anatase TiO2 with 1 Be for Ti and 1 W for Ti in 8 formula units, lowest arrangement found, stress-free, space group P1, the ideal anatase cell's axes a ≤ b, single domain at 0 K and fixed strain
functional: PBEsol
remark: the same calculation in r2SCAN+rVV10 missed its lab check; the cell is polar, so this may be a frozen ferroelectric's response
lowest principal static permittivity: 23.8
middle principal static permittivity: 45.9
highest principal static permittivity: 47.7